| Crystal | Symmetry | Case | Theory | Mass of O<sub>2</sub> liberated in step 1 per unit mass of starting material [%] |
|---|---|---|---|---|
| trigonal K3 O5 Os1 | P3<sub>1</sub>21, No. 152 | - | r²SCAN | 5.2 |
| tetragonal K3 Mn1 O4 | I-42m, No. 121 | - | r2SCAN+U | 6.8 |
| orthorhombic Cl2 In1 O2 Tl1 | Pmm2, No. 25 | species: O2, start: crystal | r2SCAN+rVV10 | 1.9 |
| Ra2PbO4 | Pbam | - | r²SCAN | 2.2 |
| monoclinic K3 O3 Tl1 | C2/m, No. 12 | - | r²SCAN | 2.2 |
| orthorhombic Ag2 Na1 O4 Rb2 | Cmcm, No. 63 | - | r²SCAN | 2.3 |
| Rb2CrO4 | C2/m | - | r²SCAN | 4.6 |
| monoclinic Cs2 O5 Pb2 | C2/m, No. 12 | - | r²SCAN | 1.4 |
| tetragonal Ca1 O2 | I4/mmm, No. 139 | - | r²SCAN | 22.2 |
| BaYCu2O5 | Cmcm | - | r²SCAN | 1.7 |
| hexagonal Ba1 O3 Rh1 | P6<sub>3</sub>/mmc, No. 194 | - | r²SCAN | 1.4 |
| monoclinic Ag1 O2 Sr1 | C2/m, No. 12 | - | r²SCAN | 3.5 |